{"compound": "orthorhombic germanium monoselenide", "system": "Zn_Ge defect, 1 of 16 replaced", "method": "hybrid DFT (HSE06)", "remark": "doubtful: it includes the strain energy of another functional's geometry", "substitution energy [eV]": -0.56}
{"compound": "Hf6TiN7", "space_group": "R-3m", "method": "SOGGA11", "density of states within about 0.4 eV of the Fermi level [states/eV per atom]": 0.319}
{"compound": "NbIr", "space_group": "Pmma", "system": "(100)-oriented surface, film 20.5 angstroms in thickness", "method": "hybrid DFT (HSE06)", "calculated band gap [eV]": 0.00, "experiment": "bulk NbIr (phase not stated): band gap 0 eV (a metal, no gap)"}
{"compound": "ZrV2SnSe8", "space_group": "C2", "system": "freestanding sheet, 1L", "method": "vdW-DF-cx", "net moment [μB per atom]": 0.17}